Computed values

RuCp2 adsorbed on bare GaAs(110), undissociated, 0.74 molecules/nm² | r2SCAN+rVV10 | shortest adsorbate–surface C–Ga distance 2.63 angstrom | largest change in Ru–C bond distance upon adsorption -0.016 angstrom | largest change in C-C bond length on adsorption 0.014 angstrom